Y2GeSi2 [Immm] was studied in DFT (r2SCAN), where its near-Fermi-level density of states (DOS, window half-width ≈ 0.2 eV) equals 0.275 states/eV per atom, its Drude plasma energy ħω_p averaged over directions equals 3.805 eV and its ρ<sub>0λ</sub> averaged over transport directions equals 25.03 10⁻¹⁶ Ω m².

TiPt<sub>2</sub>S<sub>3</sub>Se<sub>3</sub> [No. 156] (-4.5% (0001) biaxial strain, out-of-plane dimension fixed) was studied in r2SCAN+D3(BJ), where its near-Fermi-level density of states (DOS, window half-width ≈ 0.2 eV) equals 0.113 states/eV per atom, its elastic strain energy equals 56.39 meV per atom and its average in-plane normal stress (+ tensile, − compressive) equals -10.45 GPa.

Cs<sub>3</sub>AgTe [No. 176] (uniaxial [0001] strain of -0.5%) was studied in hybrid DFT (HSE06) (remark: doubtful), where its near-Fermi-level density of states (DOS, window half-width ≈ 0.2 eV) equals 0.301 states/eV per atom.

Within rSCAN, LaPd<sub>2</sub>Al [No. 166] is found to have a near-Fermi-level density of states (DOS, window half-width ≈ 0.2 eV) of 0.521 states/eV per atom and an average Fermi velocity of 5.497 10⁵ m/s.

CSi<sub>4</sub> [No. 12] was studied in DFT-LDA, where its near-Fermi-level density of states (DOS, window half-width ≈ 0.2 eV) equals 0.086 states/eV per atom.

ordered SrMg<sub>0.5</sub>Zn<sub>0.5</sub> [No. 123] was studied in MN15-L, where its near-Fermi-level density of states (DOS, window half-width ≈ 0.2 eV) equals 0.863 states/eV per atom and its average Fermi velocity equals 3.964 10⁵ m/s.

Mo5W3 [Cmmm] was studied in HSEsol, where its near-Fermi-level density of states (DOS, window half-width ≈ 0.2 eV) equals 0.412 states/eV per atom.

rocksalt hafnium(III) nitride (uniaxial [111] strain of -2.4%) was studied in LDA (VWN), where its near-Fermi-level density of states (DOS, window half-width ≈ 0.2 eV) equals 0.296 states/eV per atom and its average Fermi velocity equals 10.91 10⁵ m/s.

Within DFT-LDA, BaLaAu<sub>2</sub>As<sub>2</sub> [No. 164] is found to have a near-Fermi-level density of states (DOS, window half-width ≈ 0.2 eV) of 0.465 states/eV per atom.

Mo<sub>2</sub>IrNi [No. 123] was studied in hybrid DFT (HSE06), where its near-Fermi-level density of states (DOS, window half-width ≈ 0.2 eV) equals 0.445 states/eV per atom and its average Fermi velocity equals 6.128 10⁵ m/s.

TiFeCoSi [No. 216] was studied in BEEF-vdW, where its near-Fermi-level density of states (DOS, window half-width ≈ 0.2 eV) equals 0.495 states/eV per atom, its average Fermi velocity equals 2.239 10⁵ m/s, its electron spin polarization in an energy window around E<sub>F</sub> equals 99.63 % and its max. atomic spin moment m<sub>s</sub> equals 0.632 μB.

Within rMGGAC, Ir<sub>4</sub>NiSi<sub>2</sub> [No. 166] (+1.5% equibiaxial strain in (0001)) is found to have a near-Fermi-level density of states (DOS, window half-width ≈ 0.2 eV) of 0.544 states/eV per atom.

PtRh<sub>3</sub> [No. 123] (constrained to the PtAu<sub>3</sub> lattice) was studied in DFT (r2SCAN), where its near-Fermi-level density of states (DOS, window half-width ≈ 0.2 eV) equals 1.819 states/eV per atom, its average Fermi velocity equals 3.229 10⁵ m/s, its Drude plasma energy ħω_p averaged over directions equals 6.641 eV, its basal-plane Drude plasma energy ħω_p equals 6.903 eV, its ω<sub>p</sub> ∥ c equals 6.082 eV and its ρ<sub>0λ</sub> averaged over transport directions equals 4.856 10⁻¹⁶ Ω m².

BaCu<sub>2</sub>Ni [No. 160] (constrained to the BaIr<sub>2</sub>Ni lattice) was studied in DFT (r2SCAN), where its near-Fermi-level density of states (DOS, window half-width ≈ 0.2 eV) equals 0.567 states/eV per atom, its average Fermi velocity equals 4.884 10⁵ m/s, its Drude plasma energy ħω_p averaged over directions equals 4.553 eV, its basal-plane Drude plasma energy ħω_p equals 5.235 eV, its ω<sub>p</sub> ∥ c equals 2.720 eV and its ρ<sub>0λ</sub> averaged over transport directions equals 14.02 10⁻¹⁶ Ω m².

Within hybrid DFT (HSE06), ScMo2B4 [Immm] is found to have a near-Fermi-level density of states (DOS, window half-width ≈ 0.2 eV) of 0.185 states/eV per atom.

Within WC, MoP [P-6m2] (+3.6% shear strain between [11-20] and [0001]) is found to have a near-Fermi-level density of states (DOS, window half-width ≈ 0.2 eV) of 0.406 states/eV per atom and an average Fermi velocity of 6.007 10⁵ m/s.